[LDA] MgZrPdZn in F-43m: D(E) averaged from about 0.4 eV below to about 0.4 eV above E_F = 0.515 states/eV per atom
[r2SCAN] At₄Au₂Zn in I4̄2m, #121: electron effective mass m* = 0.07 m0